Computed values

CsRb3TeSe (I212121) / r2SCAN+D3(BJ)-ATM / mean electron effective mass 0.33 m_e
Cd₄SrO₅ (I4/m, no. 87) / r2SCAN meta-GGA / mean electron effective mass 0.21 m_e
Rb₂CuAgZn₂Se₄ (C2/m, no. 12) / HLE17 / mean electron effective mass 0.32 m_e
ordered Rb₀.₅K₀.₅CdCl₂Br (I4/mmm, no. 139) / DFT-LDA / mean electron effective mass 0.20 m_e
Sr2InBiO6 (C2/m) / r2SCAN+D3(BJ) / mean electron effective mass 0.40 m_e
ordered KSbS₀.₅TeSe₀.₅ (P1, no. 1) / r2SCAN meta-GGA / mean electron effective mass 0.40 m_e
SbAlSe3 (R3m) / TASK / mean electron effective mass 0.35 m_e
Li₃AgSn₂O₆ (P2₁, no. 4) / DFT (PBEsol) / mean electron effective mass 0.55 m_e
K₂ScH₅ (P4/mmm, no. 123) / DFT (PBEsol) (remark: doubtful) / mean electron effective mass 1.03 m_e
MgScGaO₄ (Imma, no. 74) / DFT (PBEsol) / mean electron effective mass 0.40 m_e
RbKZnO2 (I4mm) / r2SCAN meta-GGA / mean electron effective mass 0.60 m_e
Zn₃SSeTe (Imm2, no. 44) / rev-vdW-DF2 / mean electron effective mass 0.09 m_e
Ga₂Al₂N₃P (Cmm2, no. 35) / mTASK / mean electron effective mass 0.23 m_e
TiZrPtS₆ (P3m1, no. 156) / r2SCAN+D3(BJ) / mean electron effective mass 0.92 m_e
ZrTeS₄ (C2/m, no. 12) / rVV10 / mean electron effective mass 0.21 m_e
Cs₂SCl₄Br₂ (I4/mmm, no. 139) / DFT (PBEsol) / mean electron effective mass 0.52 m_e